DFT (LDA) run on rhombohedral Al5 Cu2 (space group R-3m, No. 166), Sn_Al (next to 12 Al), 1 out of 35 (remark: doubtful: it includes the strain energy of another functional's geometry) finished: substitution energy = 0.83 eV
HSE03 run on tetragonal Ge1 Mn1 Sc1 (space group P4/nmm, No. 129) finished: net moment = 1.23 μB/atom
DFT (LDA) run on rhombohedral Ag1 Br6 K2 Ni1 (space group R-3, No. 148), (10-10) slab, 6.3-Å-thick slab finished: ionization energy = 6.11 eV
r²SCANh run on orthorhombic Cd1 Hg2 Se1 Te2 (space group Imm2, No. 44), V_Te[0] (next to 2 Cd and 2 Hg), simulation box of 30 atoms finished: computed widest gap near the Fermi level = 0.990 eV, computed gap between filled and empty levels = 0.990 eV
BEEF-vdW run on cubic Ag7 Al1 (space group Fm-3m, No. 225) (remark: doubtful) finished: density of states within about 0.4 eV of the Fermi level = 0.246 states/eV per atom
r²SCAN+D3(BJ) run on HfAu5 (space group Cmmm) finished: density of states within about 0.2 eV of the Fermi level = 0.414 states/eV per atom
GAM run on tetragonal Cu1 In3 La1 (space group I4mm, No. 107), (100) slab, 9.0-Å-thick slab (remark: doubtful) finished: density of states within about 0.2 eV of the Fermi level = 0.744 states/eV per atom
HSE06+D3(BJ) run on trigonal germanium monophosphide (GeP) (space group P-3m1, No. 164), two-dimensional structure, 2L finished: electron affinity = 4.31 eV
DFT (LDA) run on tetragonal Ag2 Au1 In1 (space group I4/mmm, No. 139) finished: density of states within about 0.2 eV of the Fermi level = 0.305 states/eV per atom, mean Fermi velocity = 11.14 10⁵ m/s
WC run on Sr4MgZn3 (space group Pmm2) finished: density of states within about 0.4 eV of the Fermi level = 0.874 states/eV per atom
GW (G0W0@r²SCAN) run on KHgTlTe (space group F-43m), (110) surface, 5.7 Å film (remark: doubtful: the cells may differ in a second way, such as a distortion that only some of them made, so their differences needn't come from the stated change) finished: computed smallest direct gap = 2.751 eV
DFT-HSE06 run on orthorhombic Ag4 Cu1 In1 (space group Amm2, No. 38) finished: density of states within about 0.2 eV of the Fermi level = 0.236 states/eV per atom
PBEsol+DMFT run on monoclinic Ca1 Cl6 Cs1 Mn1 (space group C2, No. 5), Se_Cl (site 1 of 3), 1 out of 18 finished: largest lasting moment of a d shell in the paramagnet = 4.765 μB, largest instantaneous moment of a d shell = 4.789 μB
DFT-r2SCAN run on tetragonal Al3 Hf1 Zr12 (space group P4/mmm, No. 123), V_Zr[0] (site 1 of 5), supercell size: 32 atoms, reference: pure elements finished: defect formation energy = 2.63 eV
HISS+SOC run on Ni1 Se1 Si1, slab cut parallel to the (100) plane, approximately 8 Å thick finished: computed smallest direct gap = 0.443 eV
GW (G0W0@r²SCAN) run on Sc2ZnVO6 (space group P1), F substituting for O (site 3 of 6), 1 in 18 (remark: doubtful) finished: computed widest gap near the Fermi level = 2.381 eV
rev-vdW-DF2 run on orthorhombic Ge4 Ir1 Rh3 Y2 (space group C222, No. 21), Si_Ge (next to 1 Ge and 4 Rh), 1 out of 12 finished: density of states within about 0.4 eV of the Fermi level = 0.449 states/eV per atom
r²SCAN+SOC run on tetragonal Ba1 Pd1 Si3 (space group I4mm, No. 107) finished: volume = 19.9 Å³/atom
rev-vdW-DF2 run on YClBr2 (space group C2/m) finished: shear modulus (Hill average) = 5.58 GPa, Young's modulus (Hill average) = 14.37 GPa, Poisson's ratio (Hill average) = 0.288
DFT-HSE06 run on cubic elemental rhodium (Rh) (space group Fm-3m, No. 225), substitutional vanadium impurity, doped with 3.7% vanadium finished: density of states within about 0.4 eV of the Fermi level = 0.830 states/eV per atom
BEEF-vdW run on monoclinic Co7 Nb2 (space group C2/m, No. 12), (001) slab, 17.5-Å-thick slab finished: work function = 5.02 eV
DFT-HSE06 run on tetragonal Al3 Sc5 (space group P4/mmm, No. 123), (110) slab, 6.6-Å-thick slab finished: density of states within about 0.2 eV of the Fermi level = 0.807 states/eV per atom
DFT-HSE06 run on tetragonal Cr5 Mo4 (space group I4/mmm, No. 139), V_Cr[0] (14-fold site), 27-atom host supercell, Mo-rich regime (remark: doubtful: it includes the strain energy of another functional's geometry) finished: defect formation energy = 3.38 eV
DFT-HSE06 run on tetragonal Cd1 Mg2 Te4 Zn1 (space group I-42m, No. 121), Cu_Cd, 1 out of 4 finished: computed widest gap near the Fermi level = 2.285 eV, computed gap between filled and empty levels = 0.000 eV
HSEsol run on rhombohedral In2 N1 Ti2 (space group R-3m, No. 166), N_i[0], simulation box of 35 atoms finished: density of states within about 0.4 eV of the Fermi level = 0.342 states/eV per atom
vdW-DF-cx run on Ir5Ge7 (space group I4mm), Ru substituting for Ir (5-fold site), 1 in 15 finished: density of states within about 0.4 eV of the Fermi level = 0.405 states/eV per atom
DFT (LDA) run on shandite Co3Sn2Se2, Co_Se[0], simulation box of 28 atoms finished: density of states within about 0.4 eV of the Fermi level = 0.968 states/eV per atom, spin polarisation near the Fermi level = -16.12 %, largest spin moment on one atom = 1.721 μB
DFT-HSE06 run on TaNb2Mo5C8 (space group Pm) finished: computed band gap = 0.00 eV
DFT-r2SCAN run on RhCoPt2 (space group R-3m), (10-10) surface, 7.8 Å film (remark: doubtful) finished: work function = 5.07 eV
DFT (LDA) run on trigonal Si5 Sn1 (space group P3m1, No. 156), H_i[0], simulation box of 36 atoms finished: density of states within about 0.4 eV of the Fermi level = 0.187 states/eV per atom
BEEF-vdW run on tetragonal Cu1 Ni2 Ru2 (space group I4/mmm, No. 139), (110) slab, 5.5-Å-thick slab finished: computed band gap = 0.00 eV
DFT (LDA) run on tetragonal As2 Mn1 Ni1 Sr1 (space group I-4m2, No. 119) finished: net moment = 0.47 μB/atom